HSE06 + transition-state theory with r2SCAN prefactors run on interstitial H in amorphous In-Ga-Zn-O with an In:Ga:Zn atomic ratio of 3:1:1, 168-atom sample no. 7 (remark: a learned potential made the glass; the activation energy is too high, to judge by measurements) finished: log10 of the diffusivity's Arrhenius prefactor in cm²/s (charge +1, 100 to 400 °C) = -1.0